DFT results

Within RPBE, Ni diffusion in bulk hcp Ru (remark: the same calculation in r2SCAN missed its lab check) is found to have a Ni–V pair migration energy (Ru sites) of 1.96 eV.